Computed values

## Ni2ThSi2(102) surface (I4/mmm, No. 139), no spin
r²SCAN results
work function: 4.22 eV

## Ba3Au4Ga4 (Immm), (112) surface
r²SCAN results
work function: 3.05 eV

## ReTi2B2(301) surface (P4/mbm, No. 127)
r²SCAN results
work function: 4.10 eV

## bcc cobalt(211) surface
RPBE results
work function: 4.49 eV
measured: Co (P63/mmc): work function = 5 eV (approximate mid-value of reported values)

## Zr3AsN(131) surface (Cmcm, No. 63)
r²SCAN results
work function: 3.48 eV

## tantalum tetratelluride (TaTe4) (P4/mcc, No. 124), (210) face
r²SCAN results
work function: 4.18 eV

## Sr2AgGe3 (Fmmm), (011) surface
r²SCAN results
work function: 2.37 eV

## MnCo3Ge2 (P-3m1), (10-12) surface
r²SCAN results
work function: 4.46 eV